First-principles data

We ran HSE06 on a Sb dopant on a Se site (site 1 of 2) in a sheet of ReSeTe (1 in 12) and found that its substitutional energy is 1.70 eV.